{"compound": "ordered MoAs0.75P0.25", "space_group": "Pm", "method": "DFT (PBEsol)", "DOS within ~0.4 eV of EF [states/eV per atom]": 0.630, "GH [GPa]": 99.09, "Young's modulus (Voigt–Reuss–Hill average) [GPa]": 254.7, "maximum zone-centre phonon frequency ω_max of the modelled cell [cm⁻¹]": 379.6, "energy of mixing ΔE_mix (reference states: MoAs and MoP, both in space group Pnma) [meV per atom]": 8.323, "Poisson's ratio from the Hill-averaged bulk and shear moduli": 0.285}
{"compound": "Y2Co2Zn", "space_group": "Immm", "system": "(100) surface, 4.0 Å film", "method": "N12", "remark": "doubtful: it includes the strain energy of another functional's geometry", "surface energy σ [J/m²]": 1.5}
{"compound": "thallium(I) oxide", "space_group": "R-3m", "system": "nanosheet, layer number N = 1", "method": "r2SCAN+rVV10", "electron affinity [eV]": 3.8}
{"compound": "LaPdAuSn2(100)", "space_group": "P4/nmm", "system": "t_film = 9.2 Å", "method": "r2SCAN+SOC", "WF [eV]": 4.1}
{"compound": "Cd3Zn4S3Te4", "space_group": "R3m", "system": "Se atom occupying a S lattice site (site 2 of 3), 1 in every 9 substituted", "method": "PET-OMat-S (machine-learned potential)", "substitution energy [eV]": 0.0}
{"compound": "ordered Ba0.5Ca0.5SnO3", "space_group": "Pmn21", "system": "neutral missing O atom (site 1 of 4), supercell of 40 atoms", "method": "DFT (PBEsol)", "theoretical maximum bandgap in the neighbourhood of the Fermi energy [eV]": 0.961, "theoretical gap between the highest occupied and lowest unoccupied levels [eV]": 0.651}
{"compound": "AuAg6Zn2", "system": "(110) film, about 11 Å thick (on the ordered crystal's own axes), with In for the outermost Ag", "method": "DFT (PBEsol)", "mean nearest-neighbour distance [angstrom]": 2.637, "z_max − z_min of the atomic positions [angstrom]": 11.20, "nearest-neighbour separation between a substitutional atom and the host film [angstrom]": 2.707}
{"compound": "Ti2WCo3AlGe2", "space_group": "Pm", "method": "optB88-vdW", "remark": "doubtful: it includes the strain energy of another functional's geometry", "energy of mixing ΔE_mix (reference states: Ti2WCo3Ge3 and Ti2WCo3Al3, both in space group Amm2) [meV per atom]": 20.03}